First-principles data

r2SCAN gives ScAl3N4 (Amm2) (at 5 GPa) a lattice constant a of 3.146 Å, a lattice constant b of 6.338 Å, a lattice constant c of 8.936 Å, a density of 3.391 g/cm³, a mean distance to the nearest neighbour of 1.900 Å and a shortest distance from Al to its first shell of neighbours of 1.856 Å.

HSE06 predicts that Pt2Pd (Fmmm) has a density of states within about 0.4 eV of the Fermi level of 1.126 states/eV per atom.